Computed values

According to r2SCAN+rVV10, AgCl2 in P-1, triclinic has a shear elastic modulus of 8 GPa and a Young's modulus of 21 GPa.
According to r2SCAN+rVV10, Mg3Pd4Bi in R-3m, rhombohedral has a shear elastic modulus of 33 GPa and a Young's modulus of 90 GPa.
According to DFT (r2SCAN), NiPd6Ga2 in Fmmm, orthorhombic has a shear elastic modulus of 54 GPa and a Young's modulus of 146 GPa.
At the DFT (r2SCAN) level, ScIn2 in Cmmm, orthorhombic shows a shear elastic modulus of 41 GPa and a Young's modulus of 102 GPa.
According to DFT (r2SCAN), LaMg4Zn2 in Cmmm, orthorhombic has a shear elastic modulus of 18 GPa and a Young's modulus of 48 GPa.
At the r2SCAN+rVV10 level, MgAg5Hg2 in Pbam shows a shear elastic modulus of 24 GPa and a Young's modulus of 65 GPa.
According to DFT (PBEsol), Cu4SnGe in Cmcm, orthorhombic has a shear elastic modulus of 47 GPa and a Young's modulus of 125 GPa.
According to DFT (PBEsol), Hf4CoGa in P4/mcc, tetragonal has a shear elastic modulus of 27 GPa and a Young's modulus of 76 GPa.
At the DFT (r2SCAN) level, Sr3Cr2S6 in R-3c, rhombohedral shows a shear elastic modulus of 37 GPa and a Young's modulus of 93 GPa.
According to DFT (r2SCAN), Ti3MoC4 in R-3m has a shear elastic modulus of 209 GPa and a Young's modulus of 504 GPa.
At the DFT (r2SCAN) level, ErNi4As2 in P42/mnm shows a shear elastic modulus of 70 GPa and a Young's modulus of 183 GPa.
According to r2SCAN+rVV10, CuHg2AlSe4 in I-4, tetragonal has a shear elastic modulus of 20 GPa and a Young's modulus of 54 GPa.